Simulation summary

We ran r2SCAN on a neutral vacant Ta site (site 3 of 3) in Ta₃V₄Sn [P4/mmm] (32-atom cell, from the pure elements) and found that its defect formation energy is 3.06 eV.
When neutral Al on the Co site in Co₂AlGe [P4/mmm] (32-atom cell, from the pure elements) is calculated with PBEsol, the defect formation energy is 2.02 eV.
We ran WC on a neutral Sc vacancy (site 2 of 6) in YSc6GaN8 [Pmm2] (32-atom cell, from the pure elements) (remark: doubtful: it includes the strain energy of another functional's geometry) and found that its defect formation energy is 9.62 eV.
We ran r2SCAN on a neutral vacant Sb site in Sr₃SbBr₃ [Pm3̄m] (28-atom cell, from the pure elements) and found that its defect formation energy is 4.46 eV.
When a neutral In vacancy in Zr4InSiC2 [P-6m2] (32-atom cell, from the pure elements) is calculated with PBEsol, the defect formation energy is 2.79 eV.
When a neutral vacant Hf site (18-fold site) in Hf₂Co₁₂Si₇ [P6̄] (42-atom cell, from the pure elements) is calculated with PBEsol (remark: doubtful), the defect formation energy is 4.58 eV.
When neutral H in an interstitial position in VNbCSn [P3̄m1] (32-atom cell, from the pure elements) is calculated with mBEEF (remark: doubtful: it includes the strain energy of another functional's geometry), the defect formation energy is 0.90 eV.
When a neutral Sn vacancy in Rh2PtSn [P4/mmm] (32-atom cell, from the pure elements) is calculated with PBEsol, the defect formation energy is 3.86 eV.
We ran r²SCAN+rVV10 on neutral Mn on the Fe site in Mn₂FeAl [F4̄3m] (32-atom cell, from the pure elements) and found that its defect formation energy is -0.15 eV.
We ran PET-OMat-S (machine-learned potential) on a neutral vacant Se site in CrSeBr [P3m1] (27-atom cell, from the pure elements) (remark: doubtful: it includes the strain energy of another functional's geometry) and found that its defect formation energy is 2.47 eV.
We ran PBEsol on a neutral Mg vacancy (site 2 of 3) in Mg5Y6Bi [Immm] (24-atom cell, from the pure elements) and found that its defect formation energy is 1.77 eV.
We ran r²SCAN+D3(BJ)-ATM on neutral P on the Zn site in Zn₂PBr [P4̄m2] (32-atom cell, from the pure elements) (remark: doubtful: it includes the strain energy of another functional's geometry) and found that its defect formation energy is 1.96 eV.